[r2SCAN] ordered Mg₀.₅Cd₀.₅Te in No. 8: mean distance from Te to its 4 nearest neighbours = 2.820 Å
[r2SCAN] ordered Mg₀.₄Zn₀.₆Se₀.₆Te₀.₄ in No. 8: mean distance from Te to its 4 nearest neighbours = 2.680 Å
[HSE06] ordered Cd₀.₂₅Zn₀.₇₅Te₀.₇₅Se₀.₂₅ in No. 25: mean distance from Te to its 4 nearest neighbours = 2.707 Å
[HSE06] ordered BeZn₂SeTe₁.₅S₀.₅ in No. 8: mean distance from Te to its 4 nearest neighbours = 2.542 Å, mean distance from S to its 4 nearest neighbours = 2.386 Å
[r2SCAN] Cd₄PbTe₂Se₃ in No. 8: mean distance from Te to its 4 nearest neighbours = 2.873 Å, mean distance from Se to its 4 nearest neighbours = 2.741 Å
[r2SCAN] ordered Cd₀.₅Mg₀.₅S₀.₂₅Te₀.₂₅Se₀.₅ in No. 38: mean distance from Te to its 4 nearest neighbours = 2.749 Å
[HSE06] ordered Mg₀.₂₅Cd₀.₇₅Se₀.₂₅Te₀.₅S₀.₂₅ in No. 6: mean distance from Te to its 4 nearest neighbours = 2.786 Å, mean distance from S to its 4 nearest neighbours = 2.591 Å
[HSE06] Cu2CdSiSTe3 in Cm: mean distance from Te to its 4 nearest neighbours = 2.645 Å
[HSE06] ordered Cd₀.₂₅Hg₀.₂₅Zn₀.₅Te in No. 8: mean distance from Te to its 4 nearest neighbours = 2.754 Å